First-principles data

Formula & System & Theory & Remark & Result \\
\hline
clean (111) surface of iridium & C atom (bonded to 3 H and C) of intact adsorbed BuSH, surface coverage 0.98 nm⁻² & r2SCAN ΔSCF on r2SCAN+rVV10 geometries & its lab check passed, but had no case like this & binding energy E_b of the carbon 1s level with respect to the Fermi energy after calibration to one experimental line 284.22 eV \\
α-cristobalite SiO2(101) slab with single (Q3) silanols at a coverage of 4.9 nm⁻² & surface O atom (bonded to Si, and to Hf of the adsorbate; 0.3 Å below the adsorbate-free surface's top heavy atom) beside the adsorbed product of the step O-Hf(NEtMe)3* + MeNH2 → O-Hf(NHMe)(NEtMe)2* + HNEtMe (earlier: Hf(NEtMe)4 binds at O-H and loses NEtMe as HNEtMe), surface coverage 0.61 nm⁻² & r2SCAN on r2SCAN+rVV10 geometries & the product may have lower forms & O Bader charge (ground state) -1.49 e; Bader charge of O with the core hole (hole charge included) -0.84 e \\